compound & space group & system & method & remark & result \\
\hline
magnesium indium selenide (MgIn2Se4) & - & isolated sheet & HSE06@PBE & - & computed band gap 1.66 eV \\
AgMo & Cmmm, No. 65 & - & LDA & doubtful & mean Fermi velocity ⟨vF⟩ 5.055 10⁵ m/s \\
LiO4Rb2V & Cmc21, No. 36 & - & r²SCAN & - & maximum local spin moment 0.000 μ_B \\
Ba3O9Sn2Zr & P4/mmm, No. 123 & - & rigid-ion Morse (force field) & without LO-TO splitting & highest optical phonon frequency at Γ 864 cm^-1 \\
In2GaAlP4 & Cm & -1% biaxial strain in the (001) plane & r²SCAN & without LO-TO splitting & highest optical phonon frequency at Γ 437 cm^-1 \\
GeNiPtSi & Pm, No. 6 & - & PBE & - & mean atomic volume 14.7 Å3/atom \\
NbW2ReS8 & Pmm2 & - & GFN1-xTB (tight binding) & doubtful: it relaxed to a cell whose proportions differ from the given one's by over 8% & directional harmonic mean hole mass ⟨1/mh*⟩⁻¹ 1.252 mₑ; GH 28.80 GPa; modulus of elasticity (Hill average) 74.25 GPa; ν (Hill average) 0.289 \\
GaInO6Zn3 & R3m, No. 160 & +2% uniaxial strain parallel to [0001] & MACE-MPA-0 (machine-learned potential) & - & total energy per atom referenced to zero strain 2.551 meV/atom; σ (uniaxial, tension positive) 3.347 GPa \\
Ge2Si3 & R3m, No. 160 & biaxial ε∥ = +2%, (0001) plane & PET-OMat-S (machine-learned potential) & - & total energy per atom referenced to zero strain 9.462 meV/atom; average in-plane stress (tensile positive) 3.393 GPa \\
MoSe6Sn2 & C2/m, No. 12 & - & rVV10 & not the ground state & DOS within ~0.2 eV of EF 0.498 states/eV per atom; spin polarisation near the Fermi level 30.04 %; maximum local spin moment 0.565 μ_B \\
IMoP & P-6m2, No. 187 & pressurized to 6 GPa & rVV10 & - & DOS within ~0.2 eV of EF 0.575 states/eV per atom \\
Ta2TiVC4 & P2/m & - & PBE & - & mean atomic volume 10.4 Å3/atom \\
HgN2Zr & R-3m, No. 166 & - & PBE & - & computed smallest valence-to-conduction band gap at the same k-point 0.870 eV \\
AuPd3Sn4 & C2/m, No. 12 & - & PBE & - & ρ_calc 9.636 g cm⁻³; average nearest-neighbour interatomic distance 2.762 angstrom; cell parameter a 13.49 angstrom; b 4.153 angstrom; cell parameter along the c axis 7.183 angstrom; conventional unit cell angle β 121.9 degrees \\
zinc germanium dinitride (ZnGeN2) & P3m1, No. 156 & biaxial ε∥ = +0.8%, (10-10) plane & PBE & - & cell parameter along the c axis 5.402 angstrom; ρ_calc 5.690 g cm⁻³; average nearest-neighbour interatomic distance 1.896 angstrom; shortest Zn–neighbor distance in the first coordination shell 1.991 angstrom; largest Zn–ligand distance in the first coordination shell 2.139 angstrom; lattice strain perpendicular to the (10-10) planes -0.565 % \\
GeSi3TaTi & C2, No. 5 & pressurized to 4.5 GPa & PBEsol & - & largest Ta–ligand distance in the first coordination shell 2.803 angstrom; relative volume change -2.545 % \\